crystal  case  method  remark  result
amorphous 1:4:1 indium-gallium-zinc oxide  Ga atom (bonded to 4 O; 3.86 Å from the defect) at interstitial H (charge -1; as a hydroxyl; nearest metals Ga at 2.5 Å, In at 2.7 Å, In at 2.8 Å, In at 3.2 Å and Ga at 3.2 Å)  LAK on r2SCAN geometries  such values missed their lab check; a learned potential made the glass; metals trap two of the electrons, and in HSE06 such forms are almost never as stable as charge +1  NQCC C_Q for Ga-71 13.9 MHz
amorphous Ga-Zn-O with Ga:Zn = 2:1  Ga atom (neighbours O at 1.88, 1.89 and 1.98 Å; H at 1.55 Å; nearest metal Ga at 3.02 Å; 1.55 Å from the defect) at interstitial H (charge -1; as H on metal; nearest metals Ga at 1.6 Å, Ga at 3.3 Å, Ga at 3.4 Å, Ga at 3.5 Å and Ga at 3.5 Å)  HSE06 on r2SCAN geometries  such values missed their lab check; a learned potential made the glass; usually not the lowest form at this charge; the sign means little, as η is near 1  NQCC C_Q for Ga-71 36.6 MHz; asymmetry parameter of the nuclear quadrupole interaction 0.91
amorphous Ga-Zn-O with Ga:Zn = 5:1  Ga atom (bonded to 4 O at 1.84 to 1.88 Å), defect-free, quenched sample 5  r2SCAN meta-GGA  such values missed their lab check; a learned potential made the glass  NQCC C_Q for Ga-71 -11.2 MHz; asymmetry parameter of the nuclear quadrupole interaction 0.66
amorphous Ga-Zn-O with Ga:Zn = 1:1  Ga atom (bonded to 4 O; 2.22 Å from the defect) at an O vacancy (charge +2; the missing O was bonded to 2 Ga and 1 Zn; nearest metals Zn at 2.0 Å, Ga at 2.2 Å, Ga at 2.9 Å, Zn at 3.3 Å and Ga at 3.5 Å)  r2SCAN meta-GGA  such values missed their lab check; a learned potential made the glass  NQCC C_Q for Ga-71 26.1 MHz; asymmetry parameter of the nuclear quadrupole interaction 0.43
InGaZnO4 in the amorphous phase  Ga atom (bonded to 5 O; to 4 O without the defect; 3.92 Å from the defect) at interstitial H (charge -1; as H on metal; nearest metals Zn at 1.6 Å, In at 1.9 Å, Zn at 2.5 Å, Ga at 3.5 Å and Ga at 3.5 Å)  r2SCAN meta-GGA  such values missed their lab check; a learned potential made the glass; usually not the lowest form at this charge  NQCC C_Q for Ga-71 -23.6 MHz; asymmetry parameter of the nuclear quadrupole interaction 0.25
amorphous In-Ga oxide (In:Ga = 1:2)  Ga atom (bonded to 5 O; 3.41 Å from the defect) at interstitial H (charge -1; as H on metal; nearest metals Ga at 1.7 Å, In at 1.9 Å, In at 2.4 Å, Ga at 2.9 Å and Ga at 3.4 Å)  LAK on r2SCAN geometries  such values missed their lab check; a learned potential made the glass; usually not the lowest form at this charge  NQCC C_Q for Ga-71 17.1 MHz
Ga2O3 in the amorphous phase  Ga atom (with a share of the trapped electrons; neighbours O at 1.88 and 1.99 Å; H at 1.58 Å; nearest metal Ga at 2.40 Å; 1.0 Å from the defect) at an O vacancy with one H 2.3 Å away (charge -1; as H on metal; the missing O was bonded to 3 Ga; the metals nearest to the vacant site are Ga at 1.0 Å, Ga at 1.7 Å, Ga at 3.0 Å, Ga at 3.5 Å and Ga at 3.6 Å)  HSE06 on r2SCAN geometries  such values missed their lab check; a learned potential made the glass; metals trap two of the electrons; includes a lasting rearrangement of the glass; the sign means little, as η is near 1  NQCC C_Q for Ga-71 27.9 MHz; asymmetry parameter of the nuclear quadrupole interaction 0.99
amorphous Ga-Zn-O with Ga:Zn = 1:5  Ga atom (bonded to 4 O; 3.25 Å from the defect) at interstitial H (charge -1; as H on metal; nearest metals Zn at 1.6 Å, Zn at 1.7 Å, Zn at 2.8 Å, Zn at 3.1 Å and Zn at 3.2 Å)  LAK on r2SCAN geometries  such values missed their lab check; a learned potential made the glass; usually not the lowest form at this charge; includes a lasting rearrangement of the glass  NQCC C_Q for Ga-71 -13.5 MHz